DFT results

Compound, Space group, Method, Remark, Net moment [μB per atom]
tetragonal BiAlAgY4Ca, P4/mbm, r2SCAN, -, 0.0
tetragonal Au2SrF8, I-4, r2SCAN+rVV10, -, 0.0
monoclinic RaSr2O6, C2/m, r2SCAN, -, 0.0
Bi6Zr9Te16, P-1, r2SCAN+rVV10, -, 0.0
orthorhombic NiSc2Ge6, Cmmm, r2SCAN, -, 0.0
monoclinic NiLa6Ca6Ge11, P2_1/m, r2SCAN, the magnetic order is undecided, 0.0
triclinic Mg4S5Cl6, P-1, r2SCAN, -, 0.0
tetragonal Cd2Ni2Ti5, I4/mmm, r2SCAN, the magnetic order is undecided, 0.1
orthorhombic Cr2B3, Cmcm, r2SCAN, -, 0.0
tetragonal SnLa, I4_1/amd, r2SCAN, -, 0.0
orthorhombic NiSrO3, Pnma, r2SCAN+U, -, 0.0
Mo2CS2, Cmcm, r2SCAN, -, 0.0
CoZrSe, P4/nmm, r2SCAN+rVV10, the magnetic order is undecided, 0.3
ZrGa2Si, Cmcm, r2SCAN, -, 0.0
rock-salt CaO, -, r2SCAN, -, 0.0
cubic Ni6NbAs, Pm-3m, r2SCAN, -, 0.0
orthorhombic Ni11Zn2O13, Immm, r2SCAN+U, -, 0.0
monoclinic LuSb3Se6, P2_1/c, r2SCAN+rVV10, -, 0.0
KBaScMoO6, P63mc, r2SCAN, -, 0.0
orthorhombic Zn5BeAu3Cu6, Imm2, r2SCAN, -, 0.0
orthorhombic PtLa2, Pnnm, r2SCAN, -, 0.0
trigonal YF3, P-3c1, r2SCAN+rVV10, -, 0.0
orthorhombic Co4Zr3Si4, Immm, LDA, -, 0.0
rhombohedral Sn5As6, R-3m, r2SCAN, -, 0.0